DFT results

When the (110) surface of Fe$_{2}$NiSi (F$\bar{4}$3m) (5.9 Å slab) is calculated with DFT (PBEsol), the surface energy γ is 2.2 J m-2. When the (11$\bar{2}$0) surface of Sn$_{4}$PbS$_{3}$Te$_{2}$ (R3m) (4.3 Å slab) is calculated with DFT (PBE), the surface energy γ is 0.1 J m-2. When the (100) surface of Sn$_{2}$SiGe$_{3}$ (Imm2) (slab thickness 6.3 Å, H-passivated) is calculated with DFT (r2SCAN), the electron affinity χ is 3.7 eV. When In$_{2}$AlAsN$_{2}$ (Cm) is calculated with PET-MAD-S 1.6 (machine-learned potential), the K$_{0}$ is 110 GPa. When an isolated sheet of MgSn$_{5}$O$_{6}$ (Pmm2) (2L) is calculated with PBEsol+D3(BJ) (remark: doubtful), the electron affinity χ is 3.7 eV. When the (11$\bar{2}$0) surface of NiAl$_{6}$ (R$\bar{3}$m) (5.6 Å slab) is calculated with DFT (PBEsol), the surface energy γ is 1.3 J m-2. When an isolated sheet of ordered TiCl$_{1.5}$Br$_{1.5}$ is calculated with RPBE (remark: doubtful), the work function Φ is 5.0 eV. We ran MACE-MPA-0 (machine-learned potential) on MgInAl$_{10}$ (C2/m) and found that its formation energy is 0.0 eV per atom.